Rb2SBr4 (I4/mmm), +4.5% shear strain between [100] and [001]
functional: r2SCAN
strain-induced change in total energy: 1.623 meV atom⁻¹
τ_shear: 0.305 GPa

Ag5FCl4 (I4/mmm), +1.2% biaxial strain in the (001) plane
functional: GFN1-xTB (tight binding)
strain-induced change in total energy: 1.720 meV atom⁻¹
average in-plane stress (σ_xx + σ_yy)/2 (tensile > 0): 1.010 GPa

γ′-trinickel aluminide (Pm-3m), -0.8% uniaxial strain along [111]
functional: EAM (force field)
strain-induced change in total energy: 0.708 meV atom⁻¹
uniaxial stress σ (positive in tension): -2.576 GPa

inverse perovskite Ca3SnO, +1.5% biaxial strain in the (110) plane
functional: PBEsol
strain-induced change in total energy: 3.886 meV atom⁻¹
average in-plane stress (σ_xx + σ_yy)/2 (tensile > 0): 2.018 GPa

Li2CaAg2P2 (R-3m), -2.4% biaxial strain in the (10-10) plane, other dimensions held
functional: PET-MAD-S 1.6 (machine-learned potential)
strain-induced change in total energy: 8.886 meV atom⁻¹
average in-plane stress (σ_xx + σ_yy)/2 (tensile > 0): -3.562 GPa

Y4Ag2ZnGa (R-3m), +3.38% shear strain between [1-100] and [11-20]
functional: SevenNet-0 (machine-learned potential)
strain-induced change in total energy: 1.338 meV atom⁻¹
τ_shear: 0.535 GPa

Mg2ZnO3 (I4/mmm), +1% biaxial strain in the (100) plane
functional: LDA
strain-induced change in total energy: 2.157 meV atom⁻¹
average in-plane stress (σ_xx + σ_yy)/2 (tensile > 0): 3.673 GPa

CuHg2InS4 (Cm), -2.4% biaxial strain in the (100) plane
functional: PBEsol
strain-induced change in total energy: 8.764 meV atom⁻¹
average in-plane stress (σ_xx + σ_yy)/2 (tensile > 0): -2.470 GPa